[ωB97M-V/C-PCM//B3LYP-D4] the aqueous oxidation of the Si-H bond of Si(OH)3-H by peracetic acid with HF, 3 further explicit waters, etchant at 1 mol/L, its parts already together, an alternative to the lowest path found, multistep oxidation (remark: this method missed its lab check): largest free energy barrier at 25 °C measured from the reactants or any preceding minimum = 112.0 kJ mol⁻¹
[ωB97M-V/SMD//B3LYP-D4] wet-etch step in which HF in water breaks the Si-O bond of the SiO2 cluster model Si(OH)3-OSi(OH)3, with 4 extra explicit water molecules and 1 M etchant, via an associative route (remark: this method missed its lab check): largest free energy barrier at 25 °C measured from the reactants or any preceding minimum = 56.8 kJ mol⁻¹, log10 of the per-bond transition state theory rate in s⁻¹ at 25 °C in 1 M etchant = 2.8, base-10 logarithm of the second-order rate constant per bond in L/(mol·s) from the Eyring equation at 25 °C and infinite dilution = 2.8
[ωB97M-V/SMD//B3LYP-D4] aqueous oxidation of the Si-H bond of SiH2(GeH3)-H (a SiGe cluster model) by H2O2 with HF, 3 extra waters included explicitly, relative to the preassociated etchant at 1 M, multistep oxidation path (remark: this method missed its lab check): largest free energy barrier at 25 °C measured from the reactants or any preceding minimum = 141.0 kJ mol⁻¹, log10 of the pseudo-first-order Eyring rate constant per bond in s⁻¹ at 25 °C and 1 mol/L preassociated etchant = -11.9
[r2SCAN-D4/SMD//B3LYP-D4] the aqueous cleavage of the Si-N bond of SiF3-NHSiH3 (a cluster model of silicon nitride) by OH⁻, 1 further explicit water, etchant at 1 mol/L, associative path (remark: this method missed its lab check; with so few waters the barrier may be far off; ωB97M-V's Si-N barriers are far below those from measured etch rates): largest free energy barrier at 25 °C measured from the reactants or any preceding minimum = 59.6 kJ mol⁻¹, log10 of the per-bond transition state theory rate in s⁻¹ at 25 °C in 1 M etchant = 2.4
[ωB97M-V/SMD//B3LYP-D4] the aqueous cleavage of the Si-O bond of Si(OH)2F-OSiH3 (a cluster model of SiO2) by F⁻, no further explicit waters, etchant at 1 mol/L, associative path (remark: this method missed its lab check; with so few waters the barrier may be far off): largest free energy barrier at 25 °C measured from the reactants or any preceding minimum = 70.4 kJ mol⁻¹, log10 of the per-bond transition state theory rate in s⁻¹ at 25 °C in 1 M etchant = 0.5
[LC-ωPBE-D3(BJ)/SMD//B3LYP-D4] the aqueous cleavage of the Si-O bond of Si(OH)2F-OSiH3 (a cluster model of SiO2) by OH⁻, 4 further explicit waters, etchant at 1 mol/L, associative path (remark: this method missed its lab check): largest free energy barrier at 25 °C measured from the reactants or any preceding minimum = 61.5 kJ mol⁻¹, log10 of the per-bond transition state theory rate in s⁻¹ at 25 °C in 1 M etchant = 2.0
[ωB97M-V/C-PCM//B3LYP-D4] the aqueous cleavage of the Ge-Ge bond of Ge(OGeH3)2(GeH3)-GeH3 (a cluster model of germanium under its native oxide) by HF2⁻, 3 further explicit waters, etchant at 1 mol/L, direct path with no adduct (remark: this method missed its lab check; ωB97M-V's barriers for Ge and SiGe are far above those from measured etch rates): largest free energy barrier at 25 °C measured from the reactants or any preceding minimum = 114.9 kJ mol⁻¹, log10 of the per-bond transition state theory rate in s⁻¹ at 25 °C in 1 M etchant = -7.3
[r2SCAN-D4/SMD//B3LYP-D4] wet-etch step in which HBr in water breaks the Ga-As bond of the GaAs cluster model GaCl2(H2O)-AsH2, extra explicit H2O: 3, etchant: 1 M and pre-associated, path: alternative to the lowest found, first step: metal binds the incoming group (remark: this method missed its lab check; the metal has fewer neighbors than in many solids, so may react far more easily than its film; the metal may hold too few waters; ωB97M-V's barriers on metals are below measured ones): largest free energy barrier at 25 °C measured from the reactants or any preceding minimum = 35.0 kJ mol⁻¹
[LC-ωPBE-D3(BJ)/SMD//B3LYP-D4] the aqueous oxidation of the Si-Si bond of SiH-Si at a corner of a ten-atom cage cut from silicon and capped with H, as on a (111) face (a cluster model of silicon) by H2O2 with HF, 3 further explicit waters, etchant at 1 mol/L, its parts already together, one-step oxidation (remark: this method missed its lab check): largest free energy barrier at 25 °C measured from the reactants or any preceding minimum = 156.7 kJ mol⁻¹, log10 of the pseudo-first-order Eyring rate constant per bond in s⁻¹ at 25 °C and 1 mol/L preassociated etchant = -14.7
[PBE0-D3(BJ)/SMD//B3LYP-D4] reaction of the NH2O⁻ anion with Ge(SiH3)2(OH)–SiH3 (model compound for SiGe) that cleaves the Ge–Si linkage in water, 3 added explicit waters, c(etchant) = 1 mol/L, direct no-adduct path instead of the lowest path located (remark: this method missed its lab check; ωB97M-V's barriers for Ge and SiGe are far above those from measured etch rates): largest free energy barrier at 25 °C measured from the reactants or any preceding minimum = 91.7 kJ mol⁻¹
[r2SCAN-D4/SMD//B3LYP-D4] wet-etch step in which H3PO4 in water breaks the Sn-O bond of the SnO2 cluster model Sn(OH)F2-OSn(OH)3, 3 extra explicit H2O, [etchant] = 1 M, incoming ligand coordinates to the metal first (remark: this method missed its lab check; rough, as its top isn't a saddle; the metal has fewer neighbors than in many solids, so may react far more easily than its film; the metal may hold too few waters; ωB97M-V's barriers on metals are below measured ones; forms with a further bridge, which can be much lower, were left out): largest free energy barrier at 25 °C measured from the reactants or any preceding minimum = 47.4 kJ mol⁻¹, log10 of the per-bond transition state theory rate in s⁻¹ at 25 °C in 1 M etchant = 4.5
[r2SCAN-D4/SMD//B3LYP-D4] aqueous etch step in which water, assisted by NH3, cleaves the Si-Si bond of the Si cluster model Si(SiH3)3-SiH3, with 3 extra explicit water molecules and 1 M etchant, via an associative route (remark: this method missed its lab check): largest free energy barrier at 25 °C measured from the reactants or any preceding minimum = 107.6 kJ mol⁻¹, log10 of the per-bond transition state theory rate in s⁻¹ at 25 °C in 1 M etchant = -6.0
[ωB97M-V/C-PCM//B3LYP-D4] aqueous-phase Si–N bond scission by H3PO4 + H3O⁺ in the SiCN model cluster Si(CH3)(NH2)2-NHSiH3, 1 M pre-complexed etchant, +3 explicit H2O, associative route (remark: this method missed its lab check; probably overstates the barrier, as another protonated group would leave first; ωB97M-V's Si-N barriers are far below those from measured etch rates): largest free energy barrier at 25 °C measured from the reactants or any preceding minimum = 64.8 kJ mol⁻¹, log10 of the pseudo-first-order Eyring rate constant per bond in s⁻¹ at 25 °C and 1 mol/L preassociated etchant = 1.4
[ωB97M-V/SMD//B3LYP-D4] oxidation by aqueous HO2⁻ of the Si-Si back bond of SiF-Si at a corner of an H-capped Si10 cluster ((111) model), with 3 extra water molecules treated explicitly, 1 mol L⁻¹ etchant, oxidation via a multistep mechanism (remark: this method missed its lab check): maximum Gibbs energy rise from the reactants or any on- or off-path minimum to a later transition state at 25 °C = 52.0 kJ mol⁻¹, log10 of the per-bond transition state theory rate in s⁻¹ at 25 °C in 1 M etchant = 3.7, base-10 logarithm of the second-order rate constant per bond in L/(mol·s) from the Eyring equation at 25 °C and infinite dilution = 6.4
[ωB97M-V/SMD//B3LYP-D4] the aqueous cleavage of the Ge-Si bond of Ge(SiH3)2(OH)-SiH3 (a cluster model of SiGe) by OH⁻ with N(CH3)4⁺, 3 further explicit waters, etchant at 1 mol/L, its parts already together, associative path (remark: this method missed its lab check; ωB97M-V's barriers for Ge and SiGe are far above those from measured etch rates): largest free energy barrier at 25 °C measured from the reactants or any preceding minimum = 84.2 kJ mol⁻¹, log10 of the pseudo-first-order Eyring rate constant per bond in s⁻¹ at 25 °C and 1 mol/L preassociated etchant = -2.0
[PBE0-D3(BJ)/SMD//B3LYP-D4] silicon–silicon bond cleavage of SiH3–SiH3 by water in aqueous solution, modelling silicon, no added explicit water, 1 mol L⁻¹ etchant, direct reaction path bypassing any adduct (remark: this method missed its lab check): largest free energy barrier at 25 °C measured from the reactants or any preceding minimum = 174.6 kJ mol⁻¹, per-bond log10 TST rate (rate in s⁻¹) in water alone at T = 25 °C = -17.8